{"compound": "amorphous indium zinc oxide with an atomic In:Zn ratio of 1:1", "system": "36 In atoms, non-defective cell, melt-quench realization 7", "method": "r²SCAN", "remark": "not checked against measurements; a learned potential made the glass", "mean initial-state In 1s binding-energy shift (of the 21 bonded to 5 O, relative to the mean of all) [eV]": 0.09, "mean initial-state In 1s binding-energy shift (of the 13 bonded to 6 O, relative to the mean of all) [eV]": -0.15}
{"compound": "amorphous In-Zn oxide (In:Zn = 1:5)", "system": "12 In atoms, defect-free, quenched sample 5", "method": "r²SCAN", "remark": "not checked against measurements; a learned potential made the glass", "mean initial-state In 1s binding-energy shift (of the 3 bonded to 5 O, relative to the mean of all) [eV]": 0.13, "mean initial-state In 1s binding-energy shift (of the 7 bonded to 6 O, relative to the mean of all) [eV]": -0.16}
{"compound": "amorphous In-Zn oxide (In:Zn = 2:1)", "system": "48 In atoms, defect-free, quenched sample 4", "method": "r²SCAN", "remark": "not checked against measurements; a learned potential made the glass", "mean initial-state In 1s binding-energy shift (of the 25 bonded to 5 O, relative to the mean of all) [eV]": 0.04, "mean initial-state In 1s binding-energy shift (of the 20 bonded to 6 O, relative to the mean of all) [eV]": -0.07}